Task: estimate the r2SCAN+rVV10 result for wurtzite GaN with La on 16.7% of the cation sites ((0001) film at 0% biaxial strain, one quasi-random Ga40La8N48 cell).
Answer: theoretical density 6.244 g/cm^3, effective polar-mode frequency perpendicular to the c-axis 458 cm⁻¹ and effective polar phonon frequency along the c axis 427 cm⁻¹